Task: estimate the r2SCAN meta-GGA result for CaInRh in Pnma.
Answer: elongation of the equilibrium crystal habit 1.03, equilibrium crystal shape (ECS) flatness 1.068, fraction of the Wulff shape covered by the predominant {hkl} family 26 %, weighted surface energy γ̄ (Wulff shape) 0.98 J/m^2, ΔEf (5 nm particle) -0.446 eV/atom and sphericity of the Wulff shape 0.96

Task: estimate the r2SCAN meta-GGA result for GeO4Sn in Cmmm.
Answer: elongation of the equilibrium crystal habit 1.165, equilibrium crystal shape (ECS) flatness 1.03, fraction of the Wulff shape covered by the predominant {hkl} family 19 %, weighted surface energy γ̄ (Wulff shape) 1.42 J/m^2, ΔEf (5 nm particle) -1.675 eV/atom and sphericity of the Wulff shape 0.96

Task: estimate the r2SCAN+rVV10 result for La5Sb3 in P63/mcm.
Answer: elongation of the equilibrium crystal habit 1, equilibrium crystal shape (ECS) flatness 1.11, fraction of the Wulff shape covered by the predominant {hkl} family 30 %, weighted surface energy γ̄ (Wulff shape) 0.968 J/m^2, ΔEf (5 nm particle) -0.942 eV/atom and sphericity of the Wulff shape 0.97

Q: What does r2SCAN+rVV10 give for CdHgMg2S4 in I-42m?
A: The elongation of the equilibrium crystal habit is 1, the equilibrium crystal shape (ECS) flatness is 1.02, the fraction of the Wulff shape covered by the predominant {hkl} family is 67 %, the weighted surface energy γ̄ (Wulff shape) is 0.619 J/m^2, the ΔEf (5 nm particle) is -0.940 eV/atom and the sphericity of the Wulff shape is 0.91.